DFT results

At the DFT (r2SCAN) level, normal spinel nickel aluminum oxide shows a net magnetic moment μ of 0.0 μB per atom.
At the DFT (r2SCAN) level, CuAsSe (space group Pbcn) shows a computed band gap E_g of 0.1 eV.
At the hybrid DFT (HSE06) level, AgCuMgSiTe₄ (space group I4̄, #82) shows a computed smallest direct band-gap energy E_g,dir of 1.51 eV.
At the r2SCAN+rVV10 level, a neutral W vacancy in W8Se11S14 (space group P-3) shows a vacancy-induced Δμ_tot of 0.00 Bohr magnetons.
According to DFT (r2SCAN), Cu₃S₂ (space group R3̄m, #166) has a bulk modulus K of 92 GPa.
According to DFT (r2SCAN), Li₅Zn₂N₃ (space group R3m, #160) has a bulk modulus K of 67 GPa.
According to r2SCAN+rVV10, copper aluminum telluride (space group P2₁/c, #14) has a theoretical density of 5.12 g/cm³ and a cohesive energy of the solid of 3.56 eV per atom. As measured, CuAlTe2 (chalcopyrite, I-42d) has a density of 5.5 g/cm³.
At the r2SCAN+rVV10 level, Rb₄Hf₁₁Te₂₄ (space group P3̄1m, #162) shows a formation energy from the elements of -1.0 eV per atom.